Simulation summary

intermetallic YCuZn (Cmcm, orthorhombic), at the lattice parameters of YPdZn; HISS; theoretical band gap E_g 0.00 eV